Simulation summary

PET-MAD-S 1.6 (machine-learned potential) run on LaRhSn3 (I4mm) finished: enthalpy of formation = -0.70 eV/atom
HSE06 run on (110)-oriented CsCl-type CaPd surface, 7.4 Å slab finished: vacuum work function = 3.19 eV
HSE06 run on (001)-oriented Ge3MgSr surface (Cmcm), 4.0 Å slab (remark: doubtful) finished: DOS within ~0.2 eV of EF = 0.311 states/eV per atom
r2SCAN+D3(BJ) run on magnesium orthogermanate (Fd-3m), copper dopant on a germanium site, 1-in-8 replacement finished: net spin magnetisation per cell = 3 Bohr magnetons, largest single-site spin moment (m_max) = 1.109 Bohr magnetons
PBEsol run on Ca5Ir3O12 (P-62m), bismuth dopant on an iridium site, 1-in-6 replacement finished: DOS within ~0.4 eV of EF = 0.483 states/eV per atom
HSE06 run on MgZn6Ga2 (Immm), (010) surface, 7.4 Å film (remark: doubtful: it includes the strain energy of another functional's geometry) finished: surface energy γ = 0.71 J/m2
PBEsol run on (100)-oriented ordered Cd0.5Zn0.5S0.5Se0.5 surface (Pmn2_1), 4.0 Å slab finished: E_vac − E_CBM = 3.57 eV
r2SCAN run on Au4Ga8Mn3Re (Fmm2) finished: DOS within ~0.4 eV of EF = 0.346 states/eV per atom, spin polarization near EF = -5.44 %, largest single-site spin moment (m_max) = 3.460 Bohr magnetons
r2SCAN run on Ti4VO8 (C2/m), neutral Ti vacancy (site 1 of 3), 26-atom cell (remark: doubtful) finished: net spin magnetisation per cell = 3.961 Bohr magnetons
HSE06 run on ordered BeGe0.5Si0.5As1.5P0.5 (P1) finished: volume = 18.6 Å³/atom
HSE06 run on (11-20)-oriented HfS6Zr2 surface (P-3m1), 7.0 Å slab finished: E_vac − E_CBM = 4.49 eV
SevenNet-l3i5 (machine-learned potential) run on B3CoFeNi (Cm), neutral missing nickel atom (site 2 of 2), 36 atoms per supercell, pure elements as reference finished: E_f = 0.84 eV
HSE06 run on (11-20)-oriented GeO6SrTe surface (P312), 10.2 Å slab finished: surface energy γ = 1.18 J/m2
HSE06 run on Au4In3Sb (I4/mmm), aluminum dopant on an indium site (site 1 of 2), 1-in-12 replacement (remark: doubtful: it includes the strain energy of another functional's geometry) finished: ΔE_sub = -0.02 eV
HSE06 run on (100)-oriented ordered Hf0.5Zr0.5SnS4 surface (I-4m2), 4.2 Å slab finished: E_vac − E_CBM = 4.04 eV
HSE06 run on Li2O (Fm-3m), Se substituting for Li, 1 in 16 finished: ΔE_sub = 5.57 eV
r2SCAN+SOC run on AuCu2Mg (I4/mmm), palladium dopant on a gold site, 11.1% Pd substitution finished: DOS within ~0.4 eV of EF = 0.286 states/eV per atom
AM05 run on CoMoSi (Pnma) finished: DOS within ~0.4 eV of EF = 0.832 states/eV per atom
HISS run on YTi2Al4 (I4/mmm) finished: DOS within ~0.2 eV of EF = 0.592 states/eV per atom
r2SCAN run on Ti5Tl3 (Cmmm) (remark: doubtful: it includes the strain energy of another functional's geometry) finished: enthalpy of formation = 0.04 eV/atom
PBEsol run on Rh3In (I4/mmm), Ni substituting for Rh (site 2 of 2), 3.7% Ni finished: DOS within ~0.4 eV of EF = 1.050 states/eV per atom
r2SCAN+D3(BJ) run on BrF6HgP (P1), atomically thin sheet, 1L finished: conduction-band effective mass = 0.50 m_0
PET-OMAD-S (machine-learned potential) run on Ge4Se2Sn3Te5 (Cm), neutral antisite tin on the selenium sublattice (next to 3 Ge and 3 Sn), 42 atoms per supercell, pure elements as reference finished: E_f = 1.19 eV
LDA run on O4TiV (Pmc2_1) finished: theoretical Eg = 0.00 eV
PBEsol run on FeLiO3 (Pnna) (remark: not the ground state) finished: volume = 8.9 Å³/atom
B3LYP run on bismuth niobate (I4_1/a), neutral antisite niobium on the bismuth sublattice, 24-site supercell finished: theoretical maximum gap around the Fermi energy = 2.033 eV, theoretical occupied-unoccupied gap = 1.605 eV, net spin magnetisation per cell = 2 Bohr magnetons, largest single-site spin moment (m_max) = 1.469 Bohr magnetons; vs experiment: undoped BiNbO4 (phase not stated): band gap 2.6 eV
PET-OMat-S (machine-learned potential) run on Ag13Al2Ga11O26 (P-1), distant pair finished: binding energy Eb of the defect pair (negative for attraction) = -0.006 eV
SCAN run on Mg6NiO8 (Fm-3m) finished: directionally averaged hole effective mass (harmonic mean) = 1.340 m_0
r2SCAN run on (100)-oriented zircon-type ytterbium orthovanadate surface, 7.0 Å slab (remark: doubtful: the reference from which the result counts may be unsound) finished: surface energy γ = 0.54 J/m2
HSE06 run on (001)-oriented NbNiO4 surface (C2/m), 12.2 Å slab finished: total magnetic moment per atom = 0.17 Bohr magnetons per atom
r2SCAN run on HfN4TaTi2 (P3m1), zirconium dopant on a tantalum site (site 1 of 2), 25% Zr substitution finished: cell parameter a = 3.010 Å, length of lattice vector c = 21.23 Å, average bond length at the dopant site (6 nearest neighbors) = 2.248 Å, relative variation of the volume per atom = 0.916 %
PBEsol run on Ag3Sn (P6_3/mmc) finished: DOS within ~0.2 eV of EF = 0.271 states/eV per atom